{"formula": "CdSnCl6", "sg": "R-3", "xc": "DFT-HSE06", "strong-absorption onset (α = 10 μm⁻¹) [eV]": 3.979, "R at 589 nm [%]": 10.78, "real part of the complex refractive index at 589 nm": 1.977, "extinction coefficient k at 589 nm": 0.000, "real part of the complex refractive index at 193 nm": 2.267, "extinction coefficient k at 193 nm": 0.397}
{"formula": "CuBSSe", "sg": "No. 9", "case": "(100) plane strained biaxially by +1.6%", "xc": "DFT-PBEsol", "strong-absorption onset (α = 10 μm⁻¹) [eV]": 2.602, "R at 589 nm [%]": 32.31, "real part of the complex refractive index at 589 nm": 3.634, "extinction coefficient k at 589 nm": 0.041, "real part of the complex refractive index at 193 nm": 2.649, "extinction coefficient k at 193 nm": 1.844}
{"formula": "BaCuSnF6", "sg": "C2", "xc": "DFT-PBEsol", "strong-absorption onset (α = 10 μm⁻¹) [eV]": 3.848, "R at 589 nm [%]": 7.084, "real part of the complex refractive index at 589 nm": 1.725, "extinction coefficient k at 589 nm": 0.007, "real part of the complex refractive index at 193 nm": 1.511, "extinction coefficient k at 193 nm": 0.263}
{"formula": "Al₂SeSCl₂", "sg": "No. 6", "case": "-2.4% [010] uniaxial strain", "xc": "rev-vdW-DF2", "strong-absorption onset (α = 10 μm⁻¹) [eV]": 4.278, "R at 589 nm [%]": 14.58, "real part of the complex refractive index at 589 nm": 2.235, "extinction coefficient k at 589 nm": 0.000, "real part of the complex refractive index at 193 nm": 2.002, "extinction coefficient k at 193 nm": 1.570}
{"formula": "SiGe", "sg": "No. 115", "case": "(100) plane strained biaxially by +0.5%", "xc": "r²SCAN-L", "strong-absorption onset (α = 10 μm⁻¹) [eV]": 2.028, "R at 589 nm [%]": 45.42, "real part of the complex refractive index at 589 nm": 5.042, "extinction coefficient k at 589 nm": 0.671, "real part of the complex refractive index at 193 nm": 0.831, "extinction coefficient k at 193 nm": 2.660}
{"formula": "Zr4Au4AlGa3", "sg": "P-43m", "case": "+3% uniaxial strain along [001], other dimensions held", "xc": "r²SCANh", "strong-absorption onset (α = 10 μm⁻¹) [eV]": 1.428, "R at 589 nm [%]": 49.42, "real part of the complex refractive index at 589 nm": 5.405, "extinction coefficient k at 589 nm": 1.312, "real part of the complex refractive index at 193 nm": 1.561, "extinction coefficient k at 193 nm": 1.993}
{"formula": "SrTa₂O₆", "sg": "No. 123", "case": "(001) plane strained biaxially by +2%", "xc": "MN12-L", "strong-absorption onset (α = 10 μm⁻¹) [eV]": 4.068, "R at 589 nm [%]": 14.07, "real part of the complex refractive index at 589 nm": 2.201, "extinction coefficient k at 589 nm": 0.000, "real part of the complex refractive index at 193 nm": 2.251, "extinction coefficient k at 193 nm": 1.484}
{"formula": "CuNbO₃", "sg": "No. 14", "case": "(001) plane strained biaxially by -2%", "xc": "DFT-r2SCAN", "strong-absorption onset (α = 10 μm⁻¹) [eV]": 1.618, "R at 589 nm [%]": 32.81, "real part of the complex refractive index at 589 nm": 3.122, "extinction coefficient k at 589 nm": 1.263, "real part of the complex refractive index at 193 nm": 2.174, "extinction coefficient k at 193 nm": 1.366}